{"formula": "thermal ALD of NbSi2 on Si-terminated NbSi2(10-12) from NbCp(CO)4, then Si3H8", "case": "doses: 10 Pa for 2 s then 100 Pa for 10 s, with 5 s purges", "xc": "a mean-field microkinetic model on r2SCAN+rVV10//rev-vdW-DF2 (worse than guessing on published processes)", "remark": "this model missed its lab check; the model has no sink for the precursor's carbon, so any that stays limits growth; saturation is unsure, as dense layers rebuild the surface; no growth of NbSi2, with solid SiC favoured; that may be false, as this functional puts deposition too far uphill", "net per-cycle Nb growth at 100 °C [atoms/nm²]": 0.00, "net per-cycle Si growth at 100 °C [atoms/nm²]": 0.00, "net per-cycle Nb growth at 200 °C [atoms/nm²]": 0.00, "net per-cycle Si growth at 200 °C [atoms/nm²]": 0.00, "net per-cycle Nb growth at 300 °C [atoms/nm²]": 0.00, "net per-cycle Si growth at 300 °C [atoms/nm²]": 0.00}